DFT results

the gas-phase dissociative electron attachment e⁻ + NiCl2(cod) → NiCl(cod)⁻ (rearranged) + Cl (cod: 1,5-cyclooctadiene) was studied in r2SCAN-D4//ωB97X-D3(BJ) (remark: not checked against measurements; the double hybrid and the other functionals disagree), where its thermodynamic threshold (T = 0 K) equals 1.78 eV.
Within r²SCAN, an In atom (bonded to 5 O; 3.41 Å from the defect) at interstitial H (charge +1; as a hydroxyl; nearest metals Ga at 2.5 Å, In at 2.8 Å, In at 2.9 Å, In at 3.0 Å and In at 3.0 Å) in low-density a-InGaZnO4 (ρ = 4.75 g/cm³) (remark: such values missed their lab check, which had only other elements; a learned potential made the glass; includes a lasting rearrangement of the glass) is found to have a C_Q(¹¹⁵In) of -179 MHz and a ηQ of 0.77.